Simulation summary

* bromine atom bound to the bare rhodium(111) surface, coverage 1.01 per nm²: RPBE shortest bond from adsorbate Br to surface Rh 2.58 Å